Simulation summary

Compound, Functional, Remark, "log10 of the forward rate constant in s⁻¹ at 200 °C, per site at unit coverages", "log10 of the forward rate constant in s⁻¹ at 300 °C, per site at unit coverages", "log10 of the forward rate constant in s⁻¹ at 400 °C, per site at unit coverages", "log10 of the reverse rate constant in s⁻¹ at 300 °C, per site at unit coverages"
conversion of adsorbed N2H4 and adsorbed oxygen into adsorbed NH2NH and adsorbed OH on Mo(111), harmonic transition-state theory on rev-vdW-DF2, this method missed its lab check on barriers, 12.8, 12.8, 12.8, 7.7